Simulation summary

r²SCAN predicts that P on Si's site with added H near the interface of nitrided SiO2 on 4H-SiC(11-20) (distance 2.2 Å from interface 1 into 4H-SiC) (remark: one site in one model; a metastable level in HSE06; its depth differs with its charge; the same calculation in HSE06 missed its lab check) has a transition level above valence band of 4H-SiC (+2/+1) of 2.09 eV and a transition level above valence band of 4H-SiC (+1/0) of 1.45 eV.